{"formula": "Fe5Co4Ge", "sg": "C2/m", "xc": "PET-OMat-S (machine-learned potential)", "remark": "without LO-TO splitting", "maximum zone-center phonon frequency (no LO-TO splitting) [1/cm]": 295}
{"formula": "La2Pd4P3", "sg": "I-4m2", "xc": "MACE-MPA-0 (machine-learned potential)", "remark": "without LO-TO splitting", "maximum zone-center phonon frequency (no LO-TO splitting) [1/cm]": 310}
{"formula": "Cd3ZnS3Te", "sg": "R3m", "xc": "Stillinger-Weber (force field)", "remark": "without LO-TO splitting", "maximum zone-center phonon frequency (no LO-TO splitting) [1/cm]": 402}
{"formula": "Sc5IrZn4", "sg": "P4/mmm", "xc": "PBEsol", "remark": "without LO-TO splitting", "maximum zone-center phonon frequency (no LO-TO splitting) [1/cm]": 274}